Calculated properties

1. TiN(111), with a full layer of O in the places of the next N, and H on one O in three versus amorphous Si3N4 with 4.3 NH2 and 4.3 NH per nm², initial uptake of MoF6 with no inhibitor, precursor at 10 Pa: transition-state theory on r²SCAN+rVV10 (no better than guessing on published processes) (remark: this method missed its lab check on sticking probabilities; first steps on ideal surfaces, not a film's selectivity; one patch of a glass that a learned potential made; the slab has a lower form; this approach missed its lab check on selectivity) log10 of the uptake rate on oxidised TiN over that on Si3N4 at 250 °C 0.2, log10 of the uptake rate on oxidised TiN over that on Si3N4 at 400 °C 1.0, log10 of the uptake rate on oxidised TiN over that on Si3N4 at 550 °C 1.7